DFT results

When orthorhombic Na$_2$Mo$_2$O$_7$ (Cmce) is calculated with r²SCAN, the formation energy is -2.2 eV/atom. When it is measured, the formation enthalpy is -2245.1 kJ/mol (298 K). We ran r²SCAN on epsilon-Ti$_2$N (P4$_2$/mnm) and found that its net magnetic moment is 0.0 μB/atom.